Within GGA-PBEsol, LaBiAl2O6 [R32] (remark: doubtful: it includes the strain energy of another functional's geometry) is found to have a formation energy of -2.75 eV/atom.

Within GGA-PBE, Co4SiGe3 [R3] is found to have a formation energy of -0.28 eV/atom.

Ho2VS5 [Pbam] was studied in GGA-PBE, where its formation energy equals -1.81 eV/atom.

Within revPBE, rutile ZnF2 [P42/mnm] is found to have a formation energy of -2.19 eV/atom. As measured, it has a formation enthalpy of -764.4 kJ/mol (298 K, fluorine bomb calorimetry).

RuCoNi2 [R-3m] was studied in LAK (remark: doubtful: it includes the strain energy of another functional's geometry), where its formation energy equals 0.18 eV/atom.

BaCaMg2Zn2 [Amm2] was studied in GGA-PBE, where its formation energy equals -0.13 eV/atom.

NiCu3Al4 [P4/mmm] was studied in GGA-PBEsol, where its formation energy equals -0.32 eV/atom.

Within GGA-PBE, Cr2Pd3C [P4332] is found to have a formation energy of 0.27 eV/atom.

Within PET-OMAD-S (machine-learned potential), Ca3SiS [Pm-3m] is found to have a formation energy of -0.86 eV/atom.

LaSi2 [I4/mmm] was studied in GGA-PBEsol, where its formation energy equals -0.25 eV/atom. Experiment gives LaSi2 (I41/amd) a formation enthalpy of -44.4 kcal/mol (298 K).

Within r²SCAN, PbVO4 [I4_1/amd] (remark: doubtful: it includes the strain energy of another functional's geometry) is found to have a formation energy of -1.90 eV/atom.

Within PET-MAD-S 1.6 (machine-learned potential), C7Si [P3m1] is found to have a formation energy of 0.34 eV/atom.

Within GGA-PBEsol, InAgO [P4/mmm] is found to have a formation energy of -0.26 eV/atom.

Within GGA-PBE, trirutile-type Al2TeO6 is found to have a formation energy of -2.07 eV/atom.

zinc silicon nitride (ZnSiN2) [P-6m2] was studied in rev-vdW-DF2, where its formation energy equals 0.38 eV/atom.

In2Al2P3As [R3m] was studied in optB88-vdW (remark: doubtful: it includes the strain energy of another functional's geometry), where its formation energy equals -0.43 eV/atom.

TiCrCN [P4/mmm] was studied in GGA-PBE (remark: not the ground state), where its formation energy equals -0.69 eV/atom.

Within r²SCAN, Ti3VO8 [P6_3mc] (remark: doubtful: it includes the strain energy of another functional's geometry) is found to have a formation energy of -3.06 eV/atom.

TaWSe4 [P-6m2] was studied in MACE-MPA-0 (machine-learned potential) (remark: doubtful: it includes the strain energy of another functional's geometry), where its formation energy equals -0.68 eV/atom.

DySnPBr [R3m] was studied in r2SCAN+rVV10 (remark: doubtful: it includes the strain energy of another functional's geometry), where its formation energy equals -1.22 eV/atom.

Na2CoHfO4 [C2/m] was studied in GGA-PBE, where its formation energy equals -2.12 eV/atom.

ZnMn2Se4 [Fd-3m] was studied in GGA-PBE, where its formation energy equals -0.50 eV/atom.

Pb2SnGeF8 [P4mm] was studied in optB86b-vdW (remark: doubtful: it includes the strain energy of another functional's geometry), where its formation energy equals -2.41 eV/atom.

Within PET-OMat-S (machine-learned potential), Zr2S3Se [R3m] (remark: doubtful: it includes the strain energy of another functional's geometry) is found to have a formation energy of -1.31 eV/atom.